monoclinic HfUCa2N4 (P2/m) | r²SCAN | DOS(EF) (with SOC): 0.33 per eV per atom
tetragonal AuMg4Y5 (P4/mmm) | r²SCAN | DOS(EF) (with SOC): 0.76 per eV per atom
MoPd9Au2 (P4/mmm) | r²SCAN | DOS(EF) (with SOC): 0.94 per eV per atom
orthorhombic SnNi2Sc2 (Immm) | r²SCAN | DOS(EF) (with SOC): 0.61 per eV per atom
Ba2Pd4SnAs3 (P-4m2) | r²SCAN | DOS(EF) (with SOC): 0.54 per eV per atom
rhombohedral Zn6Au8Ag (R-3) | r²SCAN | DOS(EF) (with SOC): 0.27 per eV per atom
tetragonal RhFe2Ta (P4/mmm) | r²SCAN | DOS(EF) (with SOC): 0.58 per eV per atom | atomization energy per atom with SOC: 5.66 eV per atom
monoclinic IrLa8Ge2 (C2/m) | r²SCAN | DOS(EF) (with SOC): 0.82 per eV per atom
rhombohedral AuPt2Ge4 (R-3m) | r²SCAN | DOS(EF) (with SOC): 0.30 per eV per atom
hexagonal Sn2Al3CuSc3 (P-62m) | r²SCAN | DOS(EF) (with SOC): 0.46 per eV per atom
tetragonal GaIr5Mg2Si2 (P4/mbm) | r²SCAN | DOS(EF) (with SOC): 0.31 per eV per atom
monoclinic Pt7Ca3Si4 (C2/m) | r²SCAN | DOS(EF) (with SOC): 0.36 per eV per atom | atomization energy per atom with SOC: 5.32 eV per atom
rhombohedral CuSbTe2 (R-3m) | r2SCAN+rVV10 | DOS(EF) (with SOC): 0.34 per eV per atom
Ho5Ir4Si10 (P4/mbm) | r²SCAN | DOS(EF) (with SOC): 0.36 per eV per atom
V5Sb4 (I4/m) | r²SCAN | DOS(EF) (with SOC): 0.32 per eV per atom
tetragonal In2Cu2PdNiHf2 (P-4m2) | r²SCAN | DOS(EF) (with SOC): 0.36 per eV per atom